Compound  Space group  Method  Remark  Result
monoclinic Sr2SiF8  C2/m, No. 12  SevenNet-l3i5 (machine-learned potential)  -  min. optical phonon freq. at Γ (imag. as negative) 77.39 cm⁻¹
CoFeB2  Amm2  PBEsol  -  average volume per atom 7.6 Å3/atom
trigonal VSTe  P3m1, No. 156  HSE06+D3(BJ)  -  calculated E_gap 0.00 eV
trigonal strontium manganese iodide Sr2MnI6  P-31m, No. 162  LDA  doubtful  hole effective mass (harmonic mean over directions) 1.281 m_0